Calculated properties

formula & space group & theory & result \\
\hline
Ca(SH)$_{2}$ & P-3m1 & r²SCAN+rVV10 & distance to the next valence band 0.00 eV \\
Y$_{5}$Si$_{4}$ & P2$_{1}$/c & r2SCAN & magnetic moment 0.05 μB per atom \\
UOTe & P4/nmm & r2SCAN & bulk over shear modulus 1.44; longitudinal sound speed 3.44 km/s; transverse sound speed 2.07 km/s; mean sound speed 2.29 km/s; Debye temperature 248 K; minimum lattice thermal conductivity 0.56 W/(m K) \\
Li$_{6}$PuO$_{6}$ & R-3m & r2SCAN & volume 11.3 Å³ per atom \\
Sr$_{3}$TaP$_{3}$O & Pnma & r²SCAN+rVV10 shifted to the HSE06 gap & refractive index at long wavelengths 2.60; electronic permittivity 6.79; refractive index at 589 nm 3.12; birefringence at long wavelengths 0.365; birefringence at 589 nm 0.672; onset of direct absorption at 1 per μm 2.16 eV \\
Ba$_{2}$Pd$_{6}$InSn & C2/m & r2SCAN & interband ε2 (3 eV) 8.9; interband ε2 (5 eV) 3.8 \\
Ba$_{5}$MnN$_{5}$ & C2/m & HSE06 & theoretical band gap 0.56 eV \\
CaVB4 & P6/mmm & r2SCAN & magnetic moment 0.00 μB per atom \\